{"compound": "α-cristobalite SiO2(101) with 4.9 F per nm²", "system": "etch step (*O)2SiF2 + CF3(g) → (*O)SiF2(CF3) + *O• (CF3• breaking the Si-O back bond, from the Si side; once the site has reacted with 1 HF), 1.63 nm² cell", "method": "rev-vdW-DF2//r2SCAN+rVV10", "remark": "not checked against measurements", "ΔE_ads prior to reaction (< 0 when bound) [eV]": -0.16, "energy of the product state with respect to the non-interacting reactants [eV]": 2.05}